DFT results

crystal; space group; system; theory; remark; result
Si6C5Ge; Cm; -1.2% biaxial strain in the (001) plane; PBE; -; volume 11.7 A^3/atom
Zr2HfCN2; I4/mmm; -; RPBE; -; DOS within ~0.2 eV of EF 0.253 states/eV per atom
AlBN2; P-6m2; -; LDA (VWN); doubtful; mh* (harmonic average over directions) 1.890 m₀
GaNaSe₂; I4/mcm; -; r2SCAN; -; volume 23.1 A^3/atom
CdI2-type MgI₂; P3̄m1; (0001) in-plane biaxial strain of +1.6%, no out-of-plane cell relaxation; rVV10; -; calculated smallest direct gap 3.076 eV
BiCuO₃; R3̄c; -; SevenNet-0 (machine-learned potential); -; "shear modulus (VRH average) 31.56 GPa; Hill-averaged Young's modulus 84.98 GPa; elastic constant C11 165.5 GPa; elastic constant C12 108.3 GPa; elastic constant C13 69.74 GPa; elastic constant C33 85.83 GPa"
SnNi₂Nb₈Si; P422; -; PBEsol; -; enthalpy of formation -0.20 eV per atom
RuTaCN; P3m1; -; r2SCAN; -; "density ρ 12.07 g/cm³; avg. NN distance rNN 2.119 Å; lattice constant a 2.944 Å; c-axis length 16.93 Å; ⟨dNN⟩ (Ru site, 6-fold coordination) 2.188 Å"